We ran r2SCAN ΔSCF on r2SCAN+rVV10 geometries on an F atom (bonded to Si of the surface; one of 2 alike) of reacted F2 (split into 2 × F (on Si)) on Si(111):H with a single H on every topmost Si atom (surface coverage 0.87 nm⁻²) (remark: other products may be lower) and found that its F 1s binding energy (referenced to the vacuum level of the adsorbate-free surface, calibrated to one measured line) is 690.23 eV.
When an F atom (bonded to C; one of 6 alike) of intact adsorbed hexafluoroacetylacetone (enol) on TiN(111) covered by 2/3 ML O + 1/3 ML OH, both on the N sites that continue the bulk lattice (surface coverage 1.08 nm⁻²) is calculated with r2SCAN ΔSCF on r2SCAN+rVV10 geometries (remark: its lab check passed, but had no case like this; an idealized termination; a bond of the surface opens), the Fermi-referenced F 1s XPS binding energy calibrated to a single measured peak is 687.97 eV.
When an F atom (in C5HF6O2; bonded to C; one of 6 alike) of reacted hexafluoroacetylacetone (enol) (split into C5HF6O2 (on Ga) and H (on O)) on amorphous InGaZnO$_{4}$ surface at a coverage of 6.9 OH per nm² (surface coverage 0.86 nm⁻²) is calculated with HSE06 ΔSCF on r2SCAN+rVV10 geometries (remark: its lab check passed, but had no case like this; one small patch, and a learned potential made the glass; the surface is metastable, as it has a lower form; other products may be lower), the F 1s binding energy (referenced to the vacuum level of the adsorbate-free surface, calibrated to one measured line) is 693.57 eV.
We ran r2SCAN ΔSCF on r2SCAN+rVV10 geometries on an F atom (bonded to C) of intact adsorbed CF on clean Ir(111) (surface coverage 0.98 nm⁻²) (remark: its lab check passed, but had no case like this) and found that its Fermi-referenced F 1s XPS binding energy calibrated to a single measured peak is 685.67 eV.
When an F atom (bonded to W, and to Al of the surface; F-W 2.09 Å, F-surface Al 1.80 Å) of intact adsorbed WF6 on clean α-Al$_{2}$O$_{3}$(0001) surface (surface coverage 0.73 nm⁻²) is calculated with r2SCAN ΔSCF on r2SCAN+rVV10 geometries (remark: its lab check passed, but had no case like this; partly dissociated, with a bond stretched by over 18%; at best metastable, as a reacted form is lower; a bond of the surface opens), the F 1s binding energy (referenced to the vacuum level of the adsorbate-free surface, calibrated to one measured line) is 691.65 eV.
When an added F atom (bonded to 1 Zn at 2.07 Å and 1 In at 2.15 Å with an angle of 86°; 4.2 Å into the amorphous In3GaZn2O8 from the interface) at an O vacancy with added 2 F (charge 0; 6.6 Å into the amorphous In3GaZn2O8 from the interface) in a stack of amorphous Al$_{2}$O$_{3}$ film on amorphous In$_{3}$GaZn$_{2}$O$_{8}$ is calculated with HSE06 ΔSCF (remark: atoms' shifts narrowly missed their lab check; one small model of the interface; includes a wider rearrangement of the stack), the F 1s core level to amorphous In$_{3}$GaZn$_{2}$O$_{8}$ VBM energy separation (calibrated to one measured peak) is 681.47 eV.
When a surface F atom (bonded to 2 Ga; 0.5 Å below the surface's top heavy atom; one of 6 alike) of GaN(0001) slab with three F adatoms per four first-layer Ga atoms is calculated with HSE06 ΔSCF on r2SCAN+rVV10 geometries (remark: its lab check passed, but had no case like this; the slab has an unscreened polarization field), the F 1s binding energy (referenced to the vacuum level, calibrated to one measured line) is 691.26 eV.
When an F atom (bonded to Si of the surface) of reacted hexafluorobutadiene (split into C4F5 (on Ni and Si) and F (on Si)) on bare Pnma-NiSi(010) (shortest cell edge along b) (surface coverage 0.89 nm⁻²) is calculated with r2SCAN ΔSCF on r2SCAN+rVV10 geometries (remark: its lab check passed, but had no case like this; the thin slab distorts; the surface is metastable, as it has a lower form; other products may be lower), the Fermi-referenced F 1s XPS binding energy calibrated to a single measured peak is 684.97 eV.
We ran r2SCAN ΔSCF on r2SCAN+rVV10 geometries on a surface F atom (bonded to Hf; 0.5 Å below the adsorbate-free surface's top heavy atom) beside intact adsorbed Mo(CO)6 on fluorinated monoclinic HfO2(-111), with 18.3 F per nm² (coverage 0.76 per nm²) (remark: its lab check passed, but had no case like this; the surface is metastable, as it has a lower form; a bond of the surface opens) and found that its F 1s binding energy (referenced to the vacuum level of the adsorbate-free surface, calibrated to one measured line) is 691.09 eV.
When a surface F atom (bonded to Sn; level with the surface's top heavy atom; one of 6 alike) of fluorinated (110) surface of rutile SnO$_{2}$ with 4.7 terminal and 4.7 bridging F atoms per nm² is calculated with r2SCAN ΔSCF on r2SCAN+rVV10 geometries (remark: its lab check passed, but had no case like this), the F 1s binding energy (referenced to the vacuum level, calibrated to one measured line) is 691.03 eV.
We ran HSE06 ΔSCF on r2SCAN+rVV10 geometries on an F atom (bonded to C; one of 6 alike) of intact adsorbed hexafluoroacetylacetone (enol) on bare Si0.5Ge0.5(100), with buckled dimers (p(2×2)) (coverage 0.82 per nm²) (remark: its lab check passed, but had no case like this; one random arrangement of the alloy) and found that its F 1s binding energy (referenced to the vacuum level of the adsorbate-free surface, calibrated to one measured line) is 692.93 eV.
We ran PBEsol ΔSCF on r2SCAN+rVV10 geometries on an F atom (bonded to 2 Al of the surface) of reacted CF2 (split into CF (on Al and Ni) and F (on Al)) on clean NiAl(110) surface (surface coverage 1.08 nm⁻²) (remark: its lab check passed, but had no case like this; other products may be lower) and found that its Fermi-referenced F 1s XPS binding energy calibrated to a single measured peak is 684.87 eV.
When an F atom (bonded to 3 W of the surface; one of 2 alike) of reacted SF6 (split into FS (on W) and 5 × F (on W)) on clean W(110) (surface coverage 0.88 nm⁻²) is calculated with RPBE ΔSCF on r2SCAN+rVV10 geometries (remark: its lab check passed, but had no case like this; other products may be lower), the Fermi-referenced F 1s XPS binding energy calibrated to a single measured peak is 684.62 eV.
We ran HSE06 ΔSCF on an added F atom (bonded to 1 Ga at 1.92 Å and 1 In at 2.24 Å with an angle of 125°; 1.6 Å into the amorphous InGaZnO4 from the interface) at an O vacancy with added 2 F (charge 0; 2.9 Å into the amorphous InGaZnO4 from the interface) in a stack of amorphous SiO2 on amorphous InGaZnO4 (model 2) (remark: atoms' shifts narrowly missed their lab check; one small model of the interface; includes a wider rearrangement of the stack) and found that its F 1s core level to amorphous InGaZnO$_{4}$ VBM energy separation (calibrated to one measured peak) is 682.72 eV.
When an F atom (bonded to C; one of 3 alike) of intact adsorbed CF3 on bare Ru(0001) (coverage 0.99 per nm²) is calculated with PBEsol ΔSCF on r2SCAN+rVV10 geometries (remark: its lab check passed, but had no case like this), the Fermi-referenced F 1s XPS binding energy calibrated to a single measured peak is 685.82 eV.
We ran r2SCAN ΔSCF on r2SCAN+rVV10 geometries on an F atom (bonded to Si of the surface) of reacted PF5 (split into F4HOP (with OH from the slab, with no bond to the surface) and F (on Si)) on SiO$_{2}$(101) (α-cristobalite, single SiOH: 4.9 nm⁻²) (surface coverage 0.61 nm⁻²) (remark: its lab check passed, but had no case like this; other products may be lower) and found that its F 1s binding energy (referenced to the vacuum level of the adsorbate-free surface, calibrated to one measured line) is 692.46 eV.